Computed values

rev-vdW-DF2//r²SCAN+rVV10 gives the etch step (*NH)SiF(CH3)2 + H2O(g) → *NH2 + SiF(CH3)2(OH)(g) (H2O breaking the last Si-N back bond) on single-silanol-terminated (101) surface of α-cristobalite SiO2 with a hydroxyl density of 4.9 nm⁻² (simulation box with 1.63 nm² in-plane area) (remark: not checked against measurements) an adsorption energy of the pre-reaction complex (negative if exothermic) of -0.52 eV, an energy of the separated products relative to the separated reactants of -0.10 eV, a final-state energy relative to the separated reactants (products still adsorbed) of -0.68 eV and a desorption energy of the gas-phase product of 0.58 eV.